Calculated properties

## Hg2Zn3Se3Te2(010) slab (space group Cm), d_slab = 4.2 Å
r2SCAN+D3(BJ)-ATM results
remark: doubtful: it includes the strain energy of another functional's geometry
surface formation energy: 0.30 J m-2

## ordered AlAs0.5Sb0.5(010) slab (space group Pmc21), d_slab = 7.2 Å
r2SCAN+D3(BJ) results
remark: doubtful: it includes the strain energy of another functional's geometry
surface formation energy: 0.73 J m-2

## AgCu7(110) slab (space group P4/mmm), d_slab = 7.4 Å
r2SCAN results
surface formation energy: 1.53 J m-2

## MgZr2As2(101) slab (space group P4/mbm), d_slab = 12.8 Å
HSE06 results
remark: doubtful: it includes the strain energy of another functional's geometry
surface formation energy: 1.63 J m-2

## Ba2HgAsSb(010) slab (space group P21/m), d_slab = 14.1 Å
vdW-DF3-opt1 results
remark: doubtful: it includes the strain energy of another functional's geometry
surface formation energy: 0.67 J m-2

## NiAgCu2 (space group R3m), (11-20) surface, 5.2 Å film
r2SCAN results
remark: doubtful: it includes the strain energy of another functional's geometry
surface formation energy: 1.47 J m-2

## thenardite-type cadmium orthosilicate(001) slab, d_slab = 8.9 Å
HSE06 results
surface formation energy: 0.85 J m-2

## Mn4CoAl5(110) slab (space group P4/mmm), d_slab = 7.8 Å
PBEsol results
surface formation energy: 2.25 J m-2

## FeTi2Si2(100) slab (space group P4/mbm), d_slab = 6.0 Å
BEEF-vdW results
remark: doubtful: it includes the strain energy of another functional's geometry
surface formation energy: 2.40 J m-2

## Pd4SiP(110) slab (space group I41/amd), d_slab = 6.0 Å
PBEsol results
surface formation energy: 1.17 J m-2

## HfTaNb(100) slab (space group I4mm), d_slab = 6.7 Å
PBEsol results
surface formation energy: 2.36 J m-2

## CsAg3Se2(100) slab (space group C2/m), d_slab = 7.6 Å
HSE06 results
surface formation energy: 0.34 J m-2

## Ga3Al2N2As3(11-20) slab (space group R3m), d_slab = 5.5 Å
HSE03 results
remark: doubtful: it includes the strain energy of another functional's geometry
surface formation energy: 0.42 J m-2

## SrCaNCl(11-20) slab (space group R3m), d_slab = 7.5 Å
SCAN+rVV10 results
remark: doubtful: it includes the strain energy of another functional's geometry
surface formation energy: 0.99 J m-2

## PtAu3(100) slab (space group I4/mmm), d_slab = 6.2 Å
HSE06 results
remark: doubtful: it includes the strain energy of another functional's geometry
surface formation energy: 1.25 J m-2

## SrCoSi(100) slab (space group P4/nmm), d_slab = 5.8 Å
HSEsol results
remark: doubtful: it includes the strain energy of another functional's geometry
surface formation energy: 1.27 J m-2

## Ge3SiC4 (space group Cm), (010) surface, 16.3 Å film
PBEsol results
surface formation energy: 0.86 J m-2

## Ta5Mn4Fe(110) slab (space group P4/mmm), d_slab = 8.6 Å
PET-OMat-S (machine-learned potential) results
surface formation energy: 2.63 J m-2

## Nb3WMo2(010) slab (space group Cm), d_slab = 4.8 Å
HSE06 results
remark: doubtful: it includes the strain energy of another functional's geometry
surface formation energy: 3.28 J m-2

## Co3Si (space group Cmcm), (001) surface, 3.6 Å film
r2SCAN results
surface formation energy: 2.26 J m-2

## PdNi4Cu4(110) slab (space group I4/mmm), d_slab = 10.7 Å
HSE06 results
remark: doubtful: it includes the strain energy of another functional's geometry
surface formation energy: 0.87 J m-2

## TiW2(001) slab (space group I4/mmm), d_slab = 19.0 Å
r2SCAN results
surface formation energy: 4.56 J m-2

## Ag2SiAs2(110) slab (space group I-42d), d_slab = 7.2 Å
LDA results
remark: doubtful: it includes the strain energy of another functional's geometry
surface formation energy: 0.65 J m-2

## Sr2Au2PAs(11-20) slab (space group P-6m2), d_slab = 11.0 Å
PBEsol results
surface formation energy: 0.89 J m-2

## Mg4Au2Sn (space group R-3m), (0001) surface, 7.7 Å film
r2SCAN results
surface formation energy: 0.80 J m-2

## Zr2Ti2CN3(11-20) slab (space group R3m), d_slab = 4.7 Å
r2SCAN results
remark: doubtful: it includes the strain energy of another functional's geometry
surface formation energy: 3.08 J m-2

## PtSn2(010) slab (space group P21/c), d_slab = 9.9 Å
PET-OMat-S (machine-learned potential) results
surface formation energy: 0.66 J m-2

## CdSb2(0001) slab (space group P-3m1), d_slab = 11.0 Å
LDA results
remark: doubtful: it includes the strain energy of another functional's geometry
surface formation energy: 1.10 J m-2

## Cd2HgS3(11-20) slab (space group P3m1), d_slab = 4.1 Å
SCAN results
remark: doubtful: it includes the strain energy of another functional's geometry
surface formation energy: 0.32 J m-2

## CsVI3(10-10) slab (space group P63/mmc), d_slab = 6.9 Å
SevenNet-0+D3(BJ) (machine-learned potential) results
remark: not the ground state
surface formation energy: 0.15 J m-2

## MgV5Ru6(001) slab (space group Immm), d_slab = 6.3 Å
r2SCAN results
surface formation energy: 2.93 J m-2

## Na2PtS2(100) slab (space group Immm), d_slab = 10.6 Å
GAM results
surface formation energy: 0.94 J m-2